Simulation summary

formula  symmetry  system  method  result
Cu2CdSnO4  P-3m1  at 4 GPa  PBEsol  relative change in volume ΔV/V$_0$ -3.739 %
ordered Ba$_{0.5}$Ca$_{0.5}$TiO$_3$  Fm-3m, no. 225  lattice parameters set to BaSrTi$_2$O$_6$ values  LDA  lowest optical phonon frequency at Γ (imaginary shown as negative) -147.3 1/cm